Simulation summary

Calculations on interstitial H near the HfO<sub>2</sub>/Si(001) interface (0.3 Å into the Si from interface 1, the upper (001) face of Si against HfO2, bonded to 1 O at charge +1, bonded to 2 Hf at charge -1) with TASK (remark: one site in one model; shallow levels aren't counted; its depth differs with its charge) yield a stable charge across the gap of Si of 1 e.